First-principles data

Compound	Case	Theory	Remark	Free energy of adsorption with harmonic vibrational contributions at 200 °C and 10 Pa [eV]	Free energy of adsorption with harmonic vibrational contributions at 300 °C and 10 Pa [eV]	Free energy of adsorption with harmonic vibrational contributions at 400 °C and 10 Pa [eV]
AlFI2 on Al-terminated γ-TiAl(110)	-	rev-vdW-DF2	this method missed its lab check on binding energies; some starts fell apart, so it may be short-lived	-0.97	-0.70	-0.43
HCl/Ru(0001) adsorption system	-	optB88-vdW//rev-vdW-DF2	the same calculation in rev-vdW-DF2 missed its lab check on binding energies; some starts fell apart, so it may be short-lived	0.60	0.79	0.98
SiCl2 adsorbed on Si-terminated ZrSi2(021) (axes c < a < b)	-	r²SCAN+rVV10//rev-vdW-DF2	the same calculation in rev-vdW-DF2 missed its lab check on binding energies	-1.43	-1.17	-0.92
AlHCl2 adsorbed on Al-terminated Al3Ta(110)	-	optB88-vdW//rev-vdW-DF2	the same calculation in rev-vdW-DF2 missed its lab check on binding energies	-0.83	-0.57	-0.31
CH3C(CH3)C(CH3)CH3 adsorbed on Ru/Si-terminated CsCl-type RuSi(110)	-	r²SCAN+rVV10//rev-vdW-DF2	the same calculation in rev-vdW-DF2 missed its lab check on binding energies	0.57	0.87	1.17
SiI3N(CH3)2/MoSi2(10-11) (hexagonal phase, Si termination)	-	rev-vdW-DF2	this method missed its lab check on binding energies	0.60	0.90	1.18
SiHF3 adsorbate on the Si/Ti-terminated Ti5Si3(0001) facet	-	optB88-vdW//rev-vdW-DF2	the same calculation in rev-vdW-DF2 missed its lab check on binding energies; the program warned about an electronic state	-0.58	-0.32	-0.06
N2/Rh(211) adsorption system	-	optB88-vdW//rev-vdW-DF2	the same calculation in rev-vdW-DF2 missed its lab check on binding energies	0.25	0.46	0.68
Cu(dmap)2 adsorbed on Cu(111)	dmap: 1-dimethylamino-2-propoxide	rev-vdW-DF2	this method missed its lab check on binding energies	-0.86	-0.57	-0.28
CH3OH adsorbed on W(110)	-	r²SCAN+rVV10//rev-vdW-DF2	the same calculation in rev-vdW-DF2 missed its lab check on binding energies	0.14	0.37	0.60
CH3CCH adsorbed on Mo(110)	-	RPBE//rev-vdW-DF2	the same calculation in rev-vdW-DF2 missed its lab check on binding energies	-1.78	-1.51	-1.25
C2H6 adsorbed on Co/Si-terminated CoSi(100)	-	r²SCAN+rVV10//rev-vdW-DF2	the same calculation in rev-vdW-DF2 missed its lab check on binding energies; the slab's lower magnetic state isn't used	0.57	0.77	0.97